Computed values

crystal & space group & system & functional & remark & result \\
\hline
monoclinic HfO2 & - & V_O–S_O & HSE & S_O–v_O(+6) is lower with its parts further apart; S_O–v_O(+6) has rearranged away from the named sites; S_O–v_O(+6) may not be converged; the host may rearrange around S_O–v_O(+6); a level of S_O–v_O may be missing & M_tot (q = +6) 0 μB \\
(11-21)-oriented PdScGe surface & #189 & terminated by PdGe over Sc & r²SCAN & - & electron work function 4.25 eV \\
NbCuO3 & #12 & V_Nb⁰ defect, site 4h at 0 0.2 0.5, Nb-rich & r²SCAN & - & ΔM_net 5 μB \\
PdN2O6 & #14 & F_O defect, site 4e at 0.03 0.19 0.21 & HSE & - & acceptor ionization energy (1-/0) 1.94 eV; transition level ε(1-/0) measured down from the CBM 1.60 eV \\
TlI & Cmcm & (010) surface, ending in Tl over I & r²SCAN+rVV10 & - & average surface stress (fxx + fyy)/2 (positive in tension) 0.0 N/m \\
BaTi4(PO4)6 & R-3 & (10-14) surface, ending in Ti2O4 over O & r²SCAN & - & occupied surface-state level above the bulk VBM 0.68 eV; lowest empty surface level below the bottom of the conduction band 0.11 eV; average surface stress (fxx + fyy)/2 (positive in tension) 0.7 N/m \\
(100)-oriented Ti5CaO11 surface & #62 & terminated by 2 O over 2 Ti and 3 O & r²SCAN & - & occupied surface-state level above the bulk VBM 0.13 eV; average surface stress (fxx + fyy)/2 (positive in tension) 1.1 N/m \\
(100)-oriented Nb4BaO6 surface & #123 & terminated by BaNbO3 over Nb3O3 & r²SCAN & - & electron work function 2.07 eV \\
(101)-oriented Sc4GeTe4 surface & #12 & terminated by ScTe2 (out of Sc4GeTe4) over Sc3GeTe2 (out of Sc4GeTe4) and Sc4GeTe4 & r²SCAN+rVV10 & - & electron work function 5.00 eV \\
skutterudite CoP3 & - & V_P defect, in the growth that favours it most & r²SCAN with HSE06 band edges & further charges may be stable & E_f(q = -2, EF = E_VBM) 2.75 eV; E_f(q = -3, EF = E_VBM) 3.35 eV \\
monoclinic ZrO2 & - & V_O–N_O & r²SCAN & - & energy of the lowest-lying structure found with net charge +1 and pair distance 3.6 Å, referenced to the closest pair 0.46 eV; energy of the lowest-lying structure found with net charge +1 and pair distance 4.04 Å, referenced to the closest pair 0.23 eV; energy of the lowest-lying structure found with net charge +1 and pair distance 4.05 Å, referenced to the closest pair 0.42 eV; energy of the lowest-lying structure found with net charge +1 and pair distance 4.2 Å, referenced to the closest pair 0.36 eV; energy of the lowest-lying structure found with net charge +1 and pair distance 4.3 Å, referenced to the closest pair 0.18 eV; energy of the lowest-lying structure found with net charge +1 and pair distance 4.64 Å, referenced to the closest pair 0.47 eV \\
ZnCd2Te3 & #9 & Te_Cd defect, site 4a at 0.0 0.25 0.5 & r²SCAN+rVV10 with HSE06 band edges & - & number of unpaired spins in charge state +2 0.00; number of unpaired spins in charge state +1 1; number of unpaired spins in charge state 0 0.00; number of unpaired spins in charge state -1 1; number of unpaired spins in charge state -2 0.00 \\
Dy4Ba3O9 & #155 & V_O defect, site 9d at 0.56 0 0 & r²SCAN with HSE06 band edges & further charges may be stable; The perfect crystal gains by a distortion that a defect or a carrier set off in another calculation, so it is probably unstable at 0 K, and these numbers are for the undistorted form & ZPL energy for hole capture by the +1 charge state 3.03 eV; relaxation energy for hole capture in charge state +1 0.98 eV; average phonon energy for hole capture in charge state +1 37 meV; classical NMP hole-capture barrier (initial charge state +1) 1.07 eV; peak emission energy Eem for hole capture at charge +1 (if radiative) 2.05 eV; PL FWHM (300 K, hole capture, initial charge +1) 0.57 eV \\
C18H16CdN14O2 & P-1 & (01-1) surface, ending in H2N over HN, from the bulk band edges & r²SCAN+rVV10 & - & electron affinity χ 2.82 eV \\
NaErO2 & C2/c & O vacancy, site 8f at 0.21 0.44 0.21, in the growth that favours it most & r²SCAN with HSE06 band edges & - & E_f(q = +2, EF = E_VBM) -4.77 eV; E_f(q = +1, EF = E_VBM) -2.09 eV; E_f(q = 0, EF = E_VBM) 2.06 eV; E_f(q = -1, EF = E_VBM) 7.95 eV; E_f(q = -2, EF = E_VBM) 14.27 eV \\
BeSeO3·H2O & #19 & S_O defect, site 4a at 0.21 0.83 0.88 & r²SCAN with HSE06 band edges & - & ZPL position for electron capture by a center of charge +1 5.13 eV; relaxation energy for electron capture in charge state +1 0.79 eV; avg. phonon energy (e⁻ capture at q = +1) 93 meV; classical barrier for nonradiative electron capture in the +1 charge state 5.97 eV; Eem (radiative e⁻ capture, initial charge +1) 4.34 eV; emission bandwidth at 300 K for electron capture by a center of charge +1 0.66 eV \\